Simulation summary

compound; symmetry; method; result
orthorhombic aluminum rhodium selenide (AlRhSe3); Pnma, no. 62; r2SCAN meta-GGA; electron effective mass 1.00 electron masses
C16H10AuN6NaS6; P21/c; r2SCAN+rVV10; "electrons per atom (filled shells, H 1s) 0.6; band centre from the valence band top (filled shells, H 1s) -6.57 eV; electrons per atom (filled shells, S 3p) 3.9; band centre from the valence band top (filled shells, S 3p) -3.54 eV"
cubic intermetallic Ba2PdCuZn6; Fm-3m, no. 225; r2SCAN meta-GGA; "permittivity at 633 nm (ε1) 4.9; permittivity at 633 nm (ε2) 25"
trigonal lanthanum chromium tungsten oxide (LaCrWO6); P-31c, no. 163; r2SCAN+U; formation energy -2.80 eV per atom
rhombohedral scandium cobalt silicide (Sc2Co3Si); R-3m, no. 166; r2SCAN + SOC; spin magnetisation 0.38 T
cubic intermetallic ZrAuZn2; F-43m, no. 216; r2SCAN meta-GGA; "mean Bader basin volume (Zr) 14.0 Å³; mean Bader basin volume (Au) 23.4 Å³; mean Bader basin volume (Zn) 15.2 Å³"
orthorhombic indium selenide (InSe2); Cmcm, no. 63; r2SCAN meta-GGA; states at the Fermi level 0.16 per eV per atom
orthorhombic intermetallic CaAuZn3; Cmcm, no. 63; r2SCAN meta-GGA; "unscreened plasma energy of free electrons 6.00 eV; least unscreened plasma energy over polarisations 5.61 eV; lowest plasmon 10.85 eV; plasmonic quality −ε1/ε2 at 633 nm 1.4; sunlight absorbed by an opaque piece 21 %; daylight through a 10 nm film 31 %"